Relaxed structures from a DFT study of Zn on Hf's site near the interface of amorphous HfO2 on amorphous In3GaZn2O8

They can include metastable forms and reference structures, such as a clean host or a free molecule. Learned potentials proposed many of the starting structures, and made any amorphous part.

A periodic cell (Ga20Hf79In60O320Zn41, charge +1, net moment 1 μB), relaxed in HSE06:
520
Lattice="11 11 0 -11 11 0 0 0 26.6804" pbc="T T T"
O 7.895 12.221 0.183
In 1.706 20.247 0.227
O 6.07 8.504 0.34
In 1.693 9.287 0.292
O 4.337 16.79 0.31
O 4.405 5.824 0.399
O -6.024 11.072 0.548
O 4.948 11.236 0.519
Ga 0.873 4.071 0.748
O -7.549 8.301 0.705
O 3.442 8.291 0.715
Ga 0.782 15.132 0.728
O -0.623 16.457 0.83
O -0.456 5.399 0.94
In -1.278 1.808 1.028
In -1.372 12.842 0.962
Zn -5.91 12.922 1.108
Zn 4.866 13.098 1.108
O 0.292 18.808 1.135
O 0.397 7.827 1.16
O -3.96 5.321 1.432
Zn -4.083 7.417 1.427
O -3.948 16.316 1.444
O -3.564 9.687 1.465
O -2.136 7.35 1.576
Zn 6.821 7.296 1.669
In -1.386 9.387 1.81
In -1.202 20.348 1.791
O 0.622 2.57 1.917
In 4.778 9.508 1.882
O -10.232 10.241 1.885
Zn 7.136 11.669 1.943
In -9.018 11.951 1.897
O 0.543 13.694 1.94
O 1.888 16.137 1.916
O 1.948 5.055 1.982
In -6.128 9.545 1.951
O 0.726 10.249 1.95
In 3.653 17.573 2.075
In 3.64 6.507 2.159
O -2.335 18.582 2.217
Zn -3.765 11.428 2.313
In 1.743 12.023 2.323
In -2.097 5.254 2.353
Ga 0.711 6.443 2.401
O 9.071 11.219 2.413
In -2.106 16.275 2.38
Ga 0.729 17.518 2.429
O -1.742 11.412 2.488
O -7.412 13.176 2.452
O 3.452 13.215 2.456
O -4.542 13.3 2.521
Zn -5.038 15.145 2.517
Zn 5.945 15.24 2.521
O -5.622 7.653 2.746
O 6.234 13.36 2.653
O -1.848 3.154 2.796
O -1.863 14.218 2.782
O 5.271 7.652 2.898
O -7.852 10.435 2.943
O 3.149 10.441 2.956
O 5.933 10.684 3.249
O 2.114 18.42 3.245
Zn 3.026 3.813 3.314
O 2.089 7.332 3.285
Zn 2.991 14.904 3.288
O 4.606 5.024 3.487
O 4.55 16.114 3.453
O -5.21 10.724 3.556
O -0.472 16.88 3.645
O -0.523 5.956 3.664
In 1.551 9.225 3.708
Zn 4.377 11.901 3.745
In 1.577 20.315 3.752
O -0.748 9.101 3.892
Zn -6.762 11.865 3.872
O -0.627 20.136 3.934
In -0.009 3.346 4.043
Zn -3.234 13.446 4.005
Zn 7.697 13.438 3.991
In -0.034 14.496 4.014
O -3.132 5.619 4.225
O 0.589 1.271 4.318
O 0.68 12.314 4.268
O -3.125 16.607 4.262
In -1.06 11.125 4.53
In 9.873 11.111 4.513
In -1.859 18.444 4.52
In -5.274 6.634 4.681
In 5.698 6.592 4.747
In -1.785 7.388 4.668
O 1.833 3.991 4.777
O 1.838 15.021 4.787
O -3.737 8.114 4.859
O 7.203 8.095 4.942
O 7.954 11.698 4.946
O -2.985 11.688 4.958
In 6.616 9.973 5.228
In -4.372 9.954 5.34
O 3.509 12.302 5.396
O -7.573 12.302 5.513
O -1.217 3.7 5.654
O 3.775 6.89 5.712
O 1.825 9.289 5.742
O -3.946 14.092 5.709
O 7.053 14.11 5.712
O -1.218 14.667 5.664
O 3.791 17.948 5.68
O -9.164 9.356 5.801
Ga -2.93 4.672 5.859
Ga -2.93 15.66 5.878
O 4.714 9.722 6.192
In 1.562 12.151 6.231
In 2.572 5.237 6.263
O -4.705 5.545 6.346
O -6.268 9.722 6.332
In -9.515 12.046 6.263
In 2.59 16.295 6.251
O -4.71 16.495 6.383
O -1.121 7.925 6.546
Ga 3.333 8.479 6.512
O 10.574 11.005 6.527
O -0.316 11.054 6.503
O -1.149 18.863 6.459
Ga -7.665 8.498 6.56
Ga 4.261 11.408 6.838
Ga -6.768 11.413 6.93
Zn -5.511 14.585 6.906
Zn 5.493 14.612 6.884
Zn 0.223 20.135 6.941
Zn 0.297 9.171 6.97
In -3.387 12.43 6.98
In 7.594 12.424 6.987
O -3.555 10.364 7.212
O 7.356 10.365 7.169
O -5.45 12.568 7.408
O 5.53 12.586 7.386
O 3.812 4.241 7.526
O -2.209 5.317 7.457
O 0.991 5.503 7.51
O 3.821 15.273 7.502
O -2.217 16.274 7.488
O 1 16.518 7.498
In -0.448 3.957 7.677
In -0.433 14.968 7.678
O 2.747 11.283 7.843
O 0.824 2.218 7.912
Ga -1.861 7.046 7.943
O -8.286 11.271 7.929
O 0.866 13.257 7.899
Ga -1.87 18.027 7.892
O -1.937 2.31 8.076
O -1.911 13.297 8.079
Zn -4.635 6.062 8.174
O 2.826 8.121 8.248
Zn -4.638 17.034 8.198
O 2.828 19.094 8.28
In -0.681 11.576 8.562
In 10.286 11.567 8.57
O 7.529 7.547 8.72
O -3.47 7.562 8.741
O -4.68 15.063 8.833
O 6.325 15.092 8.801
O 0.443 20.737 8.836
O 0.48 9.764 8.851
Zn 1.464 6.724 8.992
Zn 1.453 17.723 8.998
In 7.006 9.638 9.056
In -3.971 9.665 9.099
O -0.604 7.021 9.29
O -0.624 18.019 9.263
Zn -5.579 12.319 9.434
Zn 5.388 12.307 9.394
Zn -8.881 12.917 9.351
Zn 2.118 12.962 9.364
In -8.426 9.77 9.539
In 2.629 9.802 9.503
In 4.295 4.451 9.573
O -5.984 10.387 9.578
O 4.985 10.378 9.558
In 4.303 15.473 9.551
O -1.956 10.038 9.734
O 9.005 10.037 9.715
O -3.706 12.244 9.718
O 7.261 12.258 9.697
In -2.998 3.363 9.75
O -0.98 4.231 9.792
O -5.731 6.417 9.834
O 5.26 6.409 9.834
In -2.977 14.355 9.752
O -0.961 15.226 9.795
O -7.03 13.437 9.893
O 3.977 13.464 9.883
Ga -0.531 19.79 10.244
O 2.651 5.653 10.254
Ga -0.498 8.798 10.259
O 2.655 16.657 10.255
O -0.604 1.183 10.522
O -0.567 12.198 10.514
O 1.308 8.023 10.708
O -8.714 11.434 10.744
O 2.311 11.454 10.711
O 1.29 19.029 10.704
Ga -1.208 5.901 10.781
Ga -1.208 16.9 10.766
In 6.999 7.046 10.978
In -3.997 7.052 10.989
In 3.768 7.181 11.127
O 6.621 9.061 11.132
In 3.78 18.176 11.135
O 1.634 2.957 11.181
O -2.999 5.263 11.165
O -4.362 9.067 11.168
In -2.469 11.577 11.245
In 8.481 11.574 11.228
O 1.647 13.964 11.185
O -2.995 16.26 11.158
O -1.844 7.657 11.331
O -1.851 18.656 11.321
O -7.447 9.138 11.536
O 3.552 9.145 11.536
Ga -5.851 10.121 11.536
Ga 5.147 10.122 11.53
In -0.406 3.017 11.572
In -0.391 14.026 11.586
O -2.506 2.696 11.76
Zn -10.271 11.374 11.849
Zn 0.765 11.38 11.843
O -2.486 13.699 11.765
In -7.457 12.904 11.923
In 3.56 12.921 11.919
O 4.035 4.059 12.099
In 2.02 4.774 12.106
O -0.198 9.686 12.085
O 4.04 15.066 12.111
In 2.028 15.783 12.11
O -0.217 20.677 12.083
O -0.137 5.222 12.168
O -5.589 11.876 12.219
O 5.415 11.878 12.206
O -0.133 16.23 12.164
O -5.594 6.744 12.549
O 5.399 6.738 12.535
In 1.314 8.313 12.782
In 1.308 19.313 12.781
Zn -2.957 4.204 12.904
Zn -2.957 15.206 12.9
O -2.933 10.706 13.026
O 8.038 10.692 13.007
In -1.882 8.797 13.084
In -1.888 19.793 13.082
O -0.177 1.522 13.158
O 2.591 6.588 13.172
O -0.172 12.513 13.154
O 2.595 17.595 13.168
Ga 4.968 5.086 13.265
Ga 4.973 16.092 13.276
O 2.608 12 13.547
O -8.386 12.008 13.573
O -5.805 9.852 13.665
O 5.197 9.855 13.653
O -4.611 15.09 13.795
O 6.391 15.093 13.803
O -0.307 7.485 13.86
Zn 5.868 8.048 13.95
O -0.31 18.483 13.86
O 1.232 3.936 13.957
Zn -5.131 8.049 13.979
O 1.228 14.93 13.951
O -3.269 7.765 14.121
O 7.726 7.75 14.11
Hf -4.639 11.405 14.208
Hf 6.358 11.412 14.2
Zn -7.633 10.364 14.333
Zn 3.369 10.363 14.319
O -1.811 4.602 14.419
Hf -0.034 5.576 14.373
O -1.818 15.606 14.42
Hf -0.033 16.575 14.371
Hf 1.189 2.036 14.688
O 2.227 8.764 14.656
Zn -1.218 11.738 14.687
Zn 9.789 11.744 14.688
Hf 1.192 13.027 14.686
O 2.224 19.766 14.654
O 4.314 5.288 15.003
O 4.322 16.303 15.013
O -5.785 12.918 15.093
O 5.212 12.928 15.092
Hf 3.131 6.986 15.335
Hf 3.135 18.001 15.344
O -10.511 10.961 15.397
O 0.489 10.96 15.393
O -2.921 11.44 15.399
O 8.083 11.432 15.377
Zn -2.707 6.727 15.581
O 4.894 7.962 15.64
Zn -2.717 17.691 15.561
O -0.564 2.449 15.668
O -6.105 7.976 15.676
O -0.557 13.449 15.658
O 1.48 5.917 15.826
Hf -5.176 14.888 15.766
Hf 5.828 14.896 15.776
O 1.485 16.92 15.818
O -5.143 10.751 16.172
O 5.856 10.761 16.162
O -8.54 13.384 16.236
O 2.467 13.378 16.234
O -0.993 5.949 16.263
O -7.89 10.716 16.294
O 3.114 10.729 16.271
O -0.988 16.941 16.257
Hf -1.751 3.874 16.441
O -4.025 5.438 16.396
O -3.509 13.801 16.392
O 7.491 13.797 16.384
Hf -1.743 14.864 16.442
O -4.047 16.43 16.4
Hf -9.639 9.745 16.677
Hf 1.373 9.746 16.667
Hf -6.656 12.202 16.838
Hf 4.351 12.206 16.84
O -3.344 7.928 17.091
O 7.659 7.889 17.077
Hf -5.173 8.932 17.201
Hf 5.827 8.908 17.162
O 2.506 7.831 17.276
Hf -3.2 11.918 17.323
Hf 7.805 11.905 17.301
O -6.319 14.381 17.344
O 4.679 14.387 17.349
O 2.49 18.83 17.274
O -0.193 8.29 17.389
O -0.206 19.282 17.384
O 0.125 4.108 17.611
Hf 0.647 6.414 17.647
O 0.149 15.114 17.607
Hf 0.647 17.411 17.638
O -1.513 10.686 17.687
O 9.49 10.675 17.681
Hf 2 3.307 17.919
Hf 2.032 14.308 17.919
O -2.369 4.648 18.239
O -2.355 15.661 18.231
O -1.76 2.066 18.27
O -5.058 12.255 18.307
O 5.975 12.277 18.329
O -1.737 13.082 18.253
Hf -1.958 19.799 18.34
Hf -3.908 6.03 18.361
O -5.686 7.39 18.427
O 5.316 7.383 18.408
Hf -1.938 8.811 18.369
O 7.223 10.008 18.425
Hf -3.921 17.009 18.366
O -6.492 9.892 18.525
O 4.513 9.897 18.474
O -3.764 10.026 18.525
O -9.72 10.669 18.486
O 1.305 10.687 18.468
O 2.172 5.176 18.706
O -7.641 12.883 18.676
O 3.384 12.88 18.682
O 2.186 16.184 18.71
O 0.888 2.128 19.142
O 0.912 13.142 19.143
Hf -0.491 11.562 19.238
Hf -0.526 0.565 19.251
O 5.971 15.832 19.342
Hf -0.954 3.675 19.449
Hf 3.613 8.145 19.355
Hf -7.38 8.15 19.37
Hf -5.76 13.97 19.424
Hf -0.928 14.683 19.438
O -5.014 15.79 19.36
O -0.306 5.881 19.521
O -2.636 7.188 19.522
Hf 5.265 14.009 19.458
O -0.314 16.889 19.521
O -2.683 18.201 19.551
O 1.514 7.725 19.752
O 1.509 18.725 19.763
Hf 5.902 10.704 19.935
O -0.936 9.486 20.015
Hf -5.086 10.695 20.034
O -0.988 20.458 20.016
Hf -8.504 11.671 20.085
Hf 2.532 11.663 20.094
O -4.166 13.368 20.48
Hf 1.541 5.786 20.64
O 3.625 6.537 20.605
O 6.812 13.489 20.592
Hf 1.544 16.784 20.622
O 3.64 17.568 20.64
O -1.173 1.955 20.736
O -8.28 9.713 20.747
O 2.772 9.708 20.706
O -6.487 12.011 20.719
O 4.555 12.024 20.727
O -1.155 12.945 20.72
O -2.267 15.506 20.744
O -2.274 4.497 20.767
O 5.146 9.038 20.839
O -5.918 9.028 20.902
O 0.498 3.997 21.042
O -10.369 11.184 21.01
O 0.677 11.186 21.013
O 0.507 14.995 21.041
Hf -1.657 6.34 21.148
O 7.531 10.711 21.072
O -6.723 14.624 21.124
O 4.29 14.688 21.143
Hf 0.78 9.07 21.219
Hf -1.697 17.356 21.154
Hf 0.704 20.082 21.199
O -3.657 10.611 21.393
O -8.696 12.893 21.734
O 2.341 12.915 21.727
O 0.155 7 21.901
O 0.115 17.98 21.895
Hf -3.464 14.389 21.953
Hf 0.327 2.149 22.09
Hf -3.452 3.469 22.075
O -2.914 7.598 22.122
Hf 0.362 13.131 22.071
Hf 4.386 5.436 22.16
Hf 4.434 16.499 22.192
O -2.915 18.647 22.231
O -4.555 5.179 22.433
O -4.582 16.079 22.371
O 2.29 5.618 22.544
Hf 8.188 9.652 22.488
O 2.291 16.637 22.521
Hf -7.087 9.145 22.575
Hf 4.131 9.091 22.612
Hf -2.752 9.514 22.674
Hf -6.837 13.124 22.651
Hf 4.183 13.159 22.653
O 2.11 8.546 22.819
O -0.734 9.412 22.819
O 1.963 19.577 22.832
O -0.788 20.431 22.803
O -2.09 5.344 23.093
O -6.741 11.022 23.122
O 4.216 11.066 23.141
O -2.146 16.323 23.088
O 4.867 7.204 23.161
O -4.776 13.315 23.243
O -6.232 7.374 23.265
O -2.064 13.558 23.279
O -2.062 2.58 23.369
O 6.305 9.357 23.362
O 6.237 13.271 23.373
O -6.924 15.035 23.649
O 4.088 15.075 23.62
O 0.54 0.675 23.745
O 0.611 11.686 23.739
Hf -3.808 17.461 23.713
O 0.468 3.255 23.82
Hf -3.674 6.573 23.817
Hf 1.461 6.894 23.843
O 0.474 14.234 23.811
Hf 1.378 17.87 23.77
O 8.513 10.877 24.204
O -3.694 8.633 24.276
O -2.375 10.897 24.276
O 6.743 8.482 24.412
O -7.809 12.785 24.532
Hf -1.232 15.144 24.487
Hf -1.222 4.229 24.575
O 3.227 12.89 24.566
Hf -0.46 10.257 24.703
Hf -3.455 12.693 24.683
Hf -0.588 21.269 24.688
O 3.914 9.157 24.839
Hf 7.556 12.719 24.825
O -0.073 16.908 24.83
O 0.026 5.921 24.93
O -7.275 9.21 24.852
O -5.199 5.863 25.013
O -4.851 11.188 24.974
O 2.804 17.318 25.047
O 5.785 5.797 25.085
O 2.953 6.397 25.074
O 0.619 8.514 25.249
Hf 4.066 11.119 25.221
O 0.517 19.509 25.241
Hf 1.177 1.898 25.257
Hf -6.867 11.117 25.264
O 6.124 11.182 25.346
Hf 1.196 12.88 25.297
O -2.945 14.542 25.436
O -2.64 17.48 25.442
O -2.948 3.577 25.471
O -2.514 6.271 25.484
Hf 3.887 4.419 25.602
Hf -6.495 7.41 25.571
Hf 3.812 15.367 25.572
Hf 4.646 7.452 25.698
Zn 7.333 9.641 25.981
Hf -3.667 9.887 26.068
O -0.21 0.58 26.197
O -0.364 3.134 26.222
O -1.668 9.155 26.234
O -0.179 11.595 26.219
O -0.401 14.143 26.202
Hf -0.942 18.103 26.216
O 2.208 3.536 26.261
Zn -4.258 4.704 26.316
O 2.327 11.206 26.321
O 2.146 14.539 26.293
Zn -4.223 15.638 26.344
O -1.771 20.133 26.345
Hf -0.918 7.123 26.359
O -5.722 14.219 26.398
O 5.271 14.25 26.36
O -8.655 11.303 26.478
O -4.972 8.347 26.572
O -3.056 11.997 26.643
